Calculated properties

Within r2SCAN ΔSCF on r2SCAN+rVV10 geometries, a surface Zn atom (bonded to 3 O, and to Cl of the adsorbate; 0.1 Å below the adsorbate-free surface's top heavy atom; one of 2 alike) beside intact adsorbed HfCl4 on pristine wurtzite ZnO(10-10) (surface coverage 0.75 nm⁻²) (remark: its lab check passed, but had no case like this) is found to have an EB(Zn 2p3/2) − EB(substrate Zn 2p3/2) of 1.00 eV, an initial-state contribution to the Zn 2p3/2 core-level shift relative to the substrate peak of 0.97 eV and a final-state term of ΔEB(Zn 2p3/2) relative to the substrate peak of 0.03 eV.